Simulation summary

GGA-PBEsol gives RbClF6 (R-3m) (remark: doubtful) an electron effective mass of 2.05 m_e.

SCAN+rVV10 gives rhombohedral americium arsenide (AmAs) (R-3m, no. 166) (remark: not the ground state) a density of states within about 0.4 eV of the Fermi level of 2.025 states/eV per atom and a largest spin moment on one atom of 6.437 μB.